DFT results

Ca<sub>2</sub>MgSe<sub>3</sub> (P-3m1) | vdW-DF3-opt2 | E<sub>form</sub>: -1.83 eV atom⁻¹
CaHfN<sub>2</sub> (R-3m) | r2SCAN | E<sub>form</sub>: -1.89 eV atom⁻¹